HfO₂ (hafnia) [Pca2₁], Ti_Hf-Hᵢ pair, charge +2, spin 1/2, about C1 symmetry, nucleus: Ti with 7 O at 1.89 to 2.43 Å and 1 H at 2.33 Å, part of the defect, 2.07 Å from the atom with the most spin by PBEsol on HSE06 geometries (remark: the electron may be partly the host's own) -> net unpaired spin inside the atomic Voronoi polyhedron -0.028 electrons
Ge (germanium), As_Ge-V_Ge pair, at the measured lattice, charge -2, spin 1/2, about Cs symmetry, nucleus: Ge with 4 Ge at 2.46 to 2.53 Å, 2.53 Å from the atom with the most spin, mean of 2 alike by r2SCAN on HSE06 geometries (remark: probably depends on the cell's size; sensitive to the k-mesh) -> net unpaired spin inside the atomic Voronoi polyhedron 0.063 electrons
4H-silicon carbide, Cl_C-Ti_Si pair, 4H polytype, charge -1, spin 1, on the quasi-cubic site of C and the quasi-cubic site of Si, about Cs symmetry, nucleus: Si with 4 C at 1.81 to 1.91 Å, 3.17 Å from the atom with the most spin, mean of 4 alike by DD-PBE0 on HSE06 geometries -> net unpaired spin inside the atomic Voronoi polyhedron 0.015 electrons
zincite (ZnO), Tc at the Zn position, charge +3, spin 1, about C3v symmetry, nucleus: Tc with 5 O at 1.83 to 2.11 Å, part of the defect and with the most spin by HSE06 -> net unpaired spin inside the atomic Voronoi polyhedron 1.533 electrons, s contribution to the site's PAW-sphere spin magnetisation 0.007 electrons, d contribution to the site's PAW-sphere spin magnetisation 1.478 electrons, f-orbital spin population in the atom's PAW sphere 0.001 electrons
HfZrO₄ (HZO) [Pc], Al_Zr-W_Hf pair, polar orthorhombic phase, Hf and Zr in alternate (001) planes, charge -3, spin 1, about C1 symmetry, nucleus: W with 6 O at 2.09 to 2.26 Å and 1 Zr at 2.77 Å, part of the defect and with the most spin by DD-PBE0 on HSE06 geometries -> net unpaired spin inside the atomic Voronoi polyhedron 1.568 electrons
diamond cubic Si [Fd-3m], Bi on Si's site next to Zn on Si's site, charge 0, spin 1/2, about Cs symmetry, nucleus: Si with 4 Si at 2.35 to 2.36 Å, 6.05 Å from the atom with the most spin, mean of 2 alike by DD-PBE0 on HSE06 geometries (remark: probably depends on the cell's size) -> net unpaired spin inside the atomic Voronoi polyhedron 0.024 electrons
cubic yttria, F_O-F_O pair, charge -1, spin 1/2, about C1 symmetry, nucleus: Y with 6 O at 2.25 to 2.37 Å, 3.65 Å from the atom with the most spin by HSE06 -> net unpaired spin inside the atomic Voronoi polyhedron 0.131 electrons, s contribution to the site's PAW-sphere spin magnetisation 0.005 electrons, site-projected net spin of p character (PAW sphere) 0.022 electrons, d contribution to the site's PAW-sphere spin magnetisation 0.063 electrons, f-orbital spin population in the atom's PAW sphere 0.004 electrons
zinc-blende GaAs [F-43m], Si on As's site next to a vacancy of Ga, charge -1, spin 1/2, about Cs symmetry, nucleus: Si with 3 Ga at 2.40 Å, part of the defect, 4.15 Å from the atom with the most spin by r2SCAN on HSE06 geometries (remark: this charge is never the stable one) -> net unpaired spin inside the atomic Voronoi polyhedron -0.001 electrons